Q: What does HSE06 hybrid DFT give for Cu at the Au position (5-fold site) in Al₄Au₂SiY (space group P4/nmm) (1 in 8)?
A: The DOS near E_F (about ±0.4 eV) is 0.181 states/eV per atom.

Task: estimate the r2SCAN meta-GGA result for As at the Si position (next to 3 Ru, 4 Sc and 2 Ti) in Ru₃Sc₂Si₃Ti (space group Cm) (1 in 9).
Answer: lattice constant a 6.761 angstrom, lattice parameter b 11.61 angstrom, unit-cell edge length c 3.439 angstrom, avg. dopant–NN distance (9 neighbors) 2.658 angstrom and change in cell volume per atom 0.749 %

Q: What does r2SCAN meta-GGA give for the (100) As₂Ir₂Sr surface (space group I4/mmm) (4.0 Å film)?
A: The calculated energy gap is 0.0 eV.

Task: estimate the sX-LDA result for the (010) AlAs₃BGa surface (space group Cm) (3.8 Å film).
Answer: VBM depth below vacuum 5.9 eV

Q: What does r²SCAN+rVV10 give for the (010) surface of MnGa2O4 (space group C2/m) (7.5 Å film) (remark: not the ground state)?
A: The VBM depth below vacuum is 4.8 eV.

Q: What does BEEF-vdW give for the (100) surface of Fe7Ga3 (space group C2/m) (12.7 Å film)?
A: The work function is 4.5 eV.

Task: estimate the AM05 result for glaserite-type Cs₁.₅Na₀.₅MoO₄.
Answer: calculated largest energy gap near the Fermi level 4.573 eV and calculated electronic gap between occupied and empty levels 4.573 eV

Task: estimate the r2SCAN meta-GGA result for the (11-20) surface of MgVN2 (space group R-3m) (7.2 Å film).
Answer: DOS near E_F (about ±0.2 eV) 0.212 states/eV per atom, spin polarization ratio near the Fermi energy 65.44 % and highest spin moment of any atom 0.898 μB